crystal  symmetry  case  method  remark  result
Na2Mg2SbP  Cm  -  LAK  -  calculated band gap 1.13 eV
TiIn  P-6m2  (11-20)-oriented surface, 9.3 Å film  GGA-PBE  -  average nearest-neighbor distance ⟨dNN⟩ 2.810 angstrom; slab thickness between the outermost nuclei 7.797 angstrom; minimum nearest-neighbour distance 2.688 angstrom
BiSbSe2Te  C2/m  -  PBE+D3(BJ)  -  volume 28.9 Å^3/atom
Ag4HfS4  I-42m  Se substituting for S, 1 in 16  GGA-PBE  -  unit-cell parameter a 6.129 angstrom; c 11.42 angstrom; mean dopant-site bond length (CN = 5) 2.668 angstrom; change in average atomic volume 0.796 %
mattagamite (CoTe2)  -  -  GGA-PBEsol  doubtful  net magnetization 0.11 μ_B/atom
InGaSSe  Cm  -  rev-vdW-DF2  -  calculated minimum direct band gap 0.607 eV
In2NP  P3m1  neutral missing N atom, 36-atom cell  GGA-PBEsol  -  mean outward relaxation of the nearest neighbours around the defect 0.001 angstrom; maximum displacement of a host atom from its unrelaxed position 0.694 angstrom
Ag2ZnSnO4  C2/m  -  HSE  -  calculated minimum direct band gap 1.999 eV